* CaSn2Se3 (C2/m), (010) surface, 19.0 Å film: HISS electron affinity 4.37 eV
* Zn₂SnGeAs₄(100) slab (I4̄), 11.5 Å film: r²SCAN electron affinity 4.60 eV
* PbCuF₄(010) slab (C2/m), 11.5 Å film: r²SCAN (remark: doubtful: the cells may differ in a second way, such as a distortion that only some of them made, so their differences needn't come from the stated change) electron affinity 6.12 eV
* cerium(IV) silicate (CeSiO₄) (I4₁/amd), (100) surface, 10.5 Å film: PBEsol electron affinity 5.73 eV
* In₂Sb₄Se₄Te₅ (Cm), two-dimensional structure, 1 layer: HSEsol electron affinity 4.78 eV
* cesium hexafluoroplatinate(IV) (Cs₂PtF₆) (P3̄m1), (112̄0) surface, 12.4 Å film: PBEsol electron affinity 3.86 eV
* MgCu₂Se₂(112̄0) slab (R3̄m), 7.8 Å film: PBEsol electron affinity 4.10 eV
* SbS₂ (C2/m), two-dimensional structure, 1 layer: r2SCAN+D3(BJ) electron affinity 3.85 eV
* CdSnSb₂, thin film exposing the (110) face, about 14 Å thick, with P for the outermost Sb: HSE06 electron affinity 4.25 eV
* VMoNbS₆, two-dimensional structure: r²SCAN electron affinity 5.94 eV
* ScSe₂ (P1̄), two-dimensional structure, 1 layer: HISS+SOC electron affinity 4.04 eV
* CdI2 (R-3m), sheet, 4 layers: r2SCAN+D3(BJ)-ATM electron affinity 3.81 eV
* RbTlS(110) slab (C2/m), 16.8 Å film: PBEsol electron affinity 2.29 eV
* PtSnS(100) slab (Pca2₁), 15.3 Å film: r²SCAN electron affinity 4.70 eV
* VSi₂O₆(001) slab (C2/c), 5.0 Å film: r²SCAN electron affinity 5.04 eV
* Sr₂AgO₂Br(112̄0) slab (R3̄m), 4.0 Å film: HSE12s electron affinity 1.52 eV